[HSE06+D3] AlCl3 (space group R-3), at 4.5 GPa: lowest optical phonon frequency at Γ (imaginary shown as negative) = 132.2 1/cm
[PBEsol] Sn₂GeSe₃ (space group P3m1, trigonal), +1.6% biaxial strain parallel to (112̄0): lowest optical phonon frequency at Γ (imaginary shown as negative) = 20.39 1/cm
[MACE-MPA-0 (machine-learned potential)] fluorite-type PtSn₂: lowest optical phonon frequency at Γ (imaginary shown as negative) = 108.9 1/cm
[PBEsol] TiNbRu₃Ag (space group Amm2, orthorhombic): lowest optical phonon frequency at Γ (imaginary shown as negative) = 64.62 1/cm
[PBEsol] kesterite Cu₂ZnGeS₄ (space group I4̄, tetragonal), -3% biaxial strain parallel to (110): lowest optical phonon frequency at Γ (imaginary shown as negative) = 71.01 1/cm
[r2SCAN] Ag₂CdZrS₄ (space group I4̄2m, tetragonal): lowest optical phonon frequency at Γ (imaginary shown as negative) = 36.85 1/cm
[r2SCAN] NbRhCo4 (space group F-43m): lowest optical phonon frequency at Γ (imaginary shown as negative) = 111.2 1/cm
[r²SCAN+D3(BJ)-ATM] cubic BaZrO₃, applied [110]–[001] shear of +3%: lowest optical phonon frequency at Γ (imaginary shown as negative) = 94.80 1/cm, relative permittivity εr (electronic contribution, averaged over directions) = 4.488, direction-averaged n(0) = 2.118 [experiment: unstrained BaZrO3 (Pm-3m): electronic permittivity 4]
[r2SCAN] Cs₅AgCl₄ (space group I4/mmm, tetragonal): lowest optical phonon frequency at Γ (imaginary shown as negative) = 14.95 1/cm, relative permittivity εr (electronic contribution, averaged over directions) = 2.874, direction-averaged n(0) = 1.695
[PET-OMAD-S+D3(BJ) (machine-learned potential)] VOCl₂Br (space group C2/m, monoclinic), same cell size and shape as TaOCl₂Br: lowest optical phonon frequency at Γ (imaginary shown as negative) = -631.1 1/cm
[r2SCAN] ScCdNi₄ (space group F4̄3m, cubic): lowest optical phonon frequency at Γ (imaginary shown as negative) = 135.2 1/cm
[r²SCAN+rVV10] MoZr₃STe₇ (space group P3m1, trigonal): lowest optical phonon frequency at Γ (imaginary shown as negative) = 17.11 1/cm